Formula & Space group & System & Method & Remark & Result \\
\hline
Al1 Fe2 W1 & P4/mmm, no. 123 & - & DFT-PBEsol & - & θ$_D$ from the mean sound velocity 469.4 K \\
Cd5 Se2 Te4 Zn1 & P3m1, no. 156 & Sb at the Te position (site 2 of 4), 1 out of 16 & r2SCAN0 & doubtful: a missing or small moment may come from starting with too little spin, or none & theoretical largest energy gap near the Fermi level 0.940 eV; net magnetic moment of the simulation cell (spin only) 0.000 μB; maximum atom-resolved spin moment 0.000 μB \\
LaAgGa2Al & I-4m2 & - & hybrid DFT (HSE06) & - & N(E) within ~0.2 eV of E$_F$ 0.200 states/eV per atom \\
Ag6 Cu1 & Fmmm, no. 69 & - & GFN1-xTB (tight binding) & - & atomic volume 18 Å³/atom \\
L12 TiIr$_3$ & Pm$\bar{3}$m, no. 221 & W at the Ir position, 4.17% W doping & DFT (r2SCAN) & - & N(E) within ~0.4 eV of E$_F$ 0.675 states/eV per atom \\
MgIn2Po4 & I-42m & (101) surface, 17.1 Å film & r2SCAN+D3(BJ)-ATM & doubtful: it includes the strain energy of another functional's geometry & specific surface energy 0.4 J/m2 \\
SrNi4P2 & - & (001) film, about 9 Å thick (on the ordered crystal's own axes), with Ba for the outermost Sr & N12 & - & work function 2.8 eV \\
Bi2 Ge1 Te4 & R$\bar{3}$m, no. 166 & P at the Bi position, 1 out of 8 & PET-OMat-S (machine-learned potential) & doubtful: it includes the strain energy of another functional's geometry & substitution energy E$_{sub}$ 1.0 eV \\
Ca1 O5 Sr1 W1 & P1, no. 1 & - & LAK & doubtful: it includes the strain energy of another functional's geometry & mixing energy relative to Ca$_2$WO$_5$ and Sr$_2$WO$_5$ in the C2 structure 11.35 meV per atom \\
SrO2 & Immm & (110) surface, 9.1 Å film & hybrid DFT (HSE06) & - & ionisation energy 4.8 eV \\
LaFe2PN & Cmcm & - & DFT (LDA) & doubtful: it includes the strain energy of another functional's geometry & E$_{form}$ -1.1 eV per atom \\
Ca3YAl8 & P3m1 & Na substituting for Ca (next to 12 Al and 4 Ca), 1 in 9 & MACE-MPA-0 (machine-learned potential) & - & substitution energy E$_{sub}$ 0.9 eV \\